Simulation summary

PBEsol on HSE06 geometries predicts that the point defect Cu$_{Ge}$ in rutile germanium dioxide [No. 136] (charge -2, spin 1/2, about C2h symmetry, nucleus: Ge with 6 O at 1.80 to 1.93 Å, 2.83 Å from the atom with the most spin, mean of 2 alike) has a germanium-73 quadrupole coupling constant (QCC) of -26.1 MHz and a spin-up minus spin-down electron count in the atom's Voronoi cell of 0.000 electrons. PBEsol on HSE06 geometries gives the Ca$_{Al}$–H$_{i}$ complex in wurtzite aluminum nitride (charge -1, spin 1/2, about Cs symmetry, nucleus: Al with 4 N at 1.85 to 1.94 Å and 1 H at 2.00 Å, 2.0 Å from the atom with the most spin, mean of 2 alike) (remark: this charge is never the stable one; the isotropic part lacks core polarization) an a$_{iso}$(²⁷Al) of 0.23 MHz and a ²⁷Al dipolar hyperfine coupling b (A$_∥$ = a$_{iso}$ + 2b) of 1.16 MHz. r²SCAN gives a Zn atom (bonded to 4 O at 1.92 to 2.09 Å) in non-crystalline Ga-Zn oxide of metal composition Ga:Zn = 1:2 (defect-free, quenched sample 5) (remark: such values missed their lab check; a learned potential made the glass) a zinc-67 quadrupolar coupling C_Q of 17.2 MHz and an EFG asymmetry parameter η of 0.52. ωB97X-D3(BJ) gives the metathesis reaction GaH(C$_2$H$_5$)$_2$ + SiH$_4$ → GaH$_2$(C$_2$H$_5$) + SiH$_3$CH$_2$CH$_3$ in the gas phase a Ga-H bond length in the first product (bond formed by the reaction) of 1.57 Å, a first-product Mayer bond order for the newly created Ga–H bond of 0.95, a q_Ga (Hirshfeld, product 1) of 0.42 e, a length of the newly formed Si–C bond in the second product of 1.87 Å, a Mayer bond order (MBO) of the newly formed Si–C bond in the second product of 1.06 and a Hirshfeld charge at the Si center of the second product of 0.30 e. r2SCAN+rVV10 predicts that 2H-MoTe$_2$ (space group P63/mmc) with P replacing 1% of the Te atoms (2.6×10²⁰ cm⁻³) (bulk layered crystal, periodic array of neutral dopants, at the undoped r2SCAN+rVV10 lattice) (remark: not checked against measurements) has an average relative change in lattice parameter for an unconstrained cell of -0.092 %, an eigenstrain along the c axis of -0.197 %, a strain ⊥ c expected on cell optimisation of -0.039 %, a solute lattice expansion coefficient (linear strain per solute number density) of -3.53 Å3 and a computed ΔE$_g$ from dopant-induced strain only of -0.009 eV. r2SCAN with HSE06 band edges gives the point defect H$_{i}$ in GaAl$_3$P$_4$ [No. 215] (an ordered alloy) (remark: a lower state may be missing) an upper limit of the stable charge-state range of 1 e and a minimum stable charge state of -1 e. LAK on r2SCAN geometries predicts that a Ga atom (bonded to 5 O; 3.87 Å from the defect) at interstitial H (charge -1; as a hydroxyl; nearest metals Ga at 2.4 Å, Ga at 2.7 Å, In at 2.7 Å, Ga at 2.8 Å and In at 3.2 Å) in non-crystalline In-Ga oxide of metal composition In:Ga = 1:5 (remark: such values missed their lab check; a learned potential made the glass; it may ionize in a larger cell; metals trap two of the electrons, and in HSE06 such forms are almost never as stable as charge +1; the sign means little, as η is near 1) has a quadrupole interaction constant C_Q of the ⁷¹Ga nucleus of 10.5 MHz. rev-vdW-DF2 + harmonic transition-state theory predicts that inward migration of atomic hydrogen at the (0001) surface of titanium (1.9 H atoms/nm², from its most stable site on the surface to that up to 2.15 Å deep, no tunneling) (remark: this method missed its lab check; magnetic, but relaxed without spin) has a log₁₀ rate constant (s⁻¹) at 200 °C of 2.7, a log₁₀ rate constant (s⁻¹) at 300 °C of 4.5 and a log₁₀ rate constant (s⁻¹) at 400 °C of 5.8.